Simulation summary

We ran LAK on r²SCAN geometries on an O atom (bonded to 3 In at 2.03 to 2.21 Å) in amorphous InZnO_x (In/Zn = 5/1) (defect-free quenched configuration #4) (remark: such values missed their lab check; a learned potential made the glass) and found that its C_Q (e²qQ/h) of ¹⁷O is 3.21 MHz.
We ran HSE06 at r²SCAN's lattice on a pair made of an Al-on-La substitution and a F-on-O substitution in A-type lanthana (charge +1, at a 6-fold site of O, Cs symmetry, local vibrational mode: the 2nd highest of 4) (remark: its lab check passed, but had no case like this) and found that its harmonic wavenumber for a supercell of 70 lattice sites with single-k-point sampling is 671 cm-1.
We ran HSE06-D3(BJ)//r²SCAN+rVV10 with a ωB97M-V cluster correction on the etch step (*O)SiCl3 + HCl(g) + H2O(g) → *OH + H2O(g) + SiCl4(g) (HCl breaking the last Si-O back bond, with H2O as the proton's relay; once the site has reacted with 2 HCl) on OH-terminated SiO2(101) (α-cristobalite, single silanols, 4.9 OH nm⁻²) (computational cell spanning 1.63 nm² in the surface plane) (remark: r2SCAN+rVV10 missed its lab check on barriers; a higher saddle may lie on the way; a proton is already shared or passed in the adsorbed state; other bonds change too; the saddle covers only a later part of the step; the saddle covers only part of the step) and found that its E(TS) − E(adsorbed reactants) is 1.99 eV and its effective barrier (largest energy rise from an earlier to a later state along the pathway, including desorption) is 1.99 eV.
When the reaction Al* + 3 F* + CH3COOH(g) → AlF2(CH3COO)(g) + HF(g) at the added Al atom (originally bonded to 5 F) on α-AlF3(01-12) with one extra AlF3 formula unit (simulation cell with a 1.92 nm² cross-section parallel to the surface) is calculated with r²SCAN+rVV10 (remark: this method missed its lab check on which materials etch), the overall reaction energy per atom removed is 3.01 eV.